{"compound": "bare W(110)", "system": "HfCl4 adsorbed on a full inhibitor layer of p-toluidine (bound by toluidine → C7H8N* + ½ H2; 2.0 per nm²), 1.48 nm² cell", "method": "r2SCAN+rVV10", "closest Cl···H contact, Cl of the molecule to H of an inhibitor [Å]": 2.29, "closest Hf···C contact, Hf of the molecule to C of an inhibitor [Å]": 2.28, "precursor Hf height relative to the top of the undisturbed layer (highest heavy atom) [Å]": 2.0, "sum of the Bader net atomic charges over the adsorbed molecule [e]": -0.32}
{"compound": "clean Mo(110)", "system": "MoCl5 adsorbed on a full inhibitor layer of imidazole (bound by imidazole → C3H3N2* + ½ H2; 5.9 per nm²), 1.54 nm² cell", "method": "r2SCAN+rVV10", "remark": "the adsorbed precursor is ionized, so this holds only at about one per cell", "closest Cl···H contact, Cl of the molecule to H of an inhibitor [Å]": 2.44, "precursor Mo height relative to the top of the undisturbed layer (highest heavy atom) [Å]": 2.1, "sum of the Bader net atomic charges over the adsorbed molecule [e]": -1.47}